Simulation summary

crystal	symmetry	functional	result
MgSc₂MoO₆	#1	r²SCAN+U	first-neighbor distance r(Mo–O) 1.98 angstrom; first-neighbor distance r(Sc–O) 2.03 angstrom; first-neighbor distance r(Mg–O) 2.04 angstrom
KAcSeS	R3m	r²SCAN+rVV10	first-neighbor distance r(Ac–S) 3.01 angstrom; first-neighbor distance r(Ac–Se) 3.12 angstrom; first-neighbor distance r(K–S) 3.31 angstrom
Sr₂PuS₄	#55	r²SCAN+rVV10	first-neighbor distance r(Pu–S) 2.63 angstrom; first-neighbor distance r(Sr–S) 2.96 angstrom
Ba2Sr3In5Sn	P-6m2	r²SCAN	shortest In–In distance 2.96 angstrom; first-neighbor distance r(Sr–In) 3.33 angstrom; first-neighbor distance r(Sr–Sn) 3.59 angstrom; first-neighbor distance r(Ba–In) 3.76 angstrom
Ca3Pt3Cu	Cmcm	r²SCAN	first-neighbor distance r(Pt–Cu) 2.54 angstrom; shortest Pt–Pt distance 2.66 angstrom; first-neighbor distance r(Ca–Pt) 2.93 angstrom
Ag₃Sb₄F₂₄	#220	r²SCAN	first-neighbor distance r(Sb–F) 1.88 angstrom; first-neighbor distance r(Ag–F) 2.30 angstrom
Sc₅CS₄	#139	r²SCAN	first-neighbor distance r(Sc–C) 2.18 angstrom; first-neighbor distance r(Sc–S) 2.56 angstrom
Pd₂Se	#15	r²SCAN	first-neighbor distance r(Pd–Se) 2.56 angstrom
LaMg₅Rh₂	#71	r²SCAN	first-neighbor distance r(Mg–Rh) 2.65 angstrom; first-neighbor distance r(La–Rh) 3.05 angstrom
RbAg₂ZrBr₈	#2	r²SCAN+rVV10	first-neighbor distance r(Ag–Br) 2.58 angstrom; first-neighbor distance r(Zr–Br) 2.62 angstrom; first-neighbor distance r(Rb–Br) 3.39 angstrom
TiNbAlC	#186	r²SCAN	first-neighbor distance r(Ti–C) 2.10 angstrom; first-neighbor distance r(Nb–C) 2.19 angstrom; first-neighbor distance r(Ti–Al) 2.87 angstrom
La₂CuIn₂	#12	r²SCAN	first-neighbor distance r(Cu–In) 2.71 angstrom; first-neighbor distance r(La–Cu) 3.29 angstrom; first-neighbor distance r(La–In) 3.30 angstrom
Rb₂LiNp₂Se₆	#12	r²SCAN+rVV10	first-neighbor distance r(Np–Se) 2.77 angstrom; first-neighbor distance r(Li–Se) 2.89 angstrom; first-neighbor distance r(Rb–Se) 3.41 angstrom
MnAu₅	#65	r²SCAN	shortest Au–Au distance 2.86 angstrom; first-neighbor distance r(Mn–Au) 2.86 angstrom
CoGa₂I₈	#12	r²SCAN+U+rVV10	first-neighbor distance r(Ga–I) 2.51 angstrom; first-neighbor distance r(Co–I) 2.79 angstrom
Cs2KNp2O7	P-1	r²SCAN+U	first-neighbor distance r(Np–O) 1.91 angstrom; first-neighbor distance r(K–O) 2.99 angstrom; first-neighbor distance r(Cs–O) 3.09 angstrom
CuSnAsS₄	#74	r²SCAN	first-neighbor distance r(Cu–S) 2.28 angstrom; first-neighbor distance r(Sn–S) 2.56 angstrom; first-neighbor distance r(As–S) 2.58 angstrom
NbW₂MoB₄	#38	r²SCAN	shortest B–B distance 1.85 angstrom; first-neighbor distance r(W–B) 2.32 angstrom; first-neighbor distance r(Mo–B) 2.34 angstrom; first-neighbor distance r(Nb–B) 2.35 angstrom
Sr₄Zn₃In	#25	r²SCAN	shortest Zn–Zn distance 2.67 angstrom; first-neighbor distance r(Zn–In) 2.80 angstrom; first-neighbor distance r(Sr–Zn) 3.23 angstrom; first-neighbor distance r(Sr–In) 3.41 angstrom
MnRu₄Al₃	#123	r²SCAN	first-neighbor distance r(Mn–Ru) 2.57 angstrom; first-neighbor distance r(Ru–Al) 2.57 angstrom
Ti₃Mn₂Ag	#123	r²SCAN	first-neighbor distance r(Ti–Mn) 2.49 angstrom; first-neighbor distance r(Ti–Ag) 2.91 angstrom
BaAlGe	#198	r²SCAN	first-neighbor distance r(Al–Ge) 2.56 angstrom; first-neighbor distance r(Ba–Ge) 3.42 angstrom
C₈H₁₂N₆O₇	#4	r²SCAN+rVV10	shortest C–C distance 1.38 angstrom
NiPd₂Sb₄	#12	r²SCAN	first-neighbor distance r(Ni–Sb) 2.60 angstrom; first-neighbor distance r(Pd–Sb) 2.66 angstrom
Ra₃P₆O₆N₈	#147	r²SCAN	first-neighbor distance r(P–O) 1.53 angstrom; first-neighbor distance r(P–N) 1.60 angstrom; first-neighbor distance r(Ra–O) 2.80 angstrom
CaAgAs	#62	r²SCAN	first-neighbor distance r(Ag–As) 2.75 angstrom; first-neighbor distance r(Ca–As) 2.99 angstrom
Rb2TlLaCl6	P21/c	r²SCAN+rVV10	first-neighbor distance r(La–Cl) 2.78 angstrom; first-neighbor distance r(Tl–Cl) 3.12 angstrom; first-neighbor distance r(Rb–Cl) 3.23 angstrom
Pr₃Ag₄Sn₄	#71	r²SCAN	first-neighbor distance r(Ag–Sn) 2.78 angstrom; first-neighbor distance r(Pr–Sn) 3.27 angstrom; first-neighbor distance r(Pr–Ag) 3.32 angstrom
VNiGe	#62	r²SCAN	first-neighbor distance r(Ni–Ge) 2.33 angstrom; first-neighbor distance r(V–Ge) 2.57 angstrom
avogadrite (KBF₄)	#62	r²SCAN	first-neighbor distance r(B–F) 1.39 angstrom; first-neighbor distance r(K–F) 2.72 angstrom
MnFe	#164	r²SCAN	shortest Fe–Fe distance 2.63 angstrom; first-neighbor distance r(Mn–Fe) 2.63 angstrom
Y2MgPd3Al4	P-4m2	r²SCAN	first-neighbor distance r(Pd–Al) 2.45 angstrom; first-neighbor distance r(Mg–Al) 2.67 angstrom; first-neighbor distance r(Y–Pd) 3.15 angstrom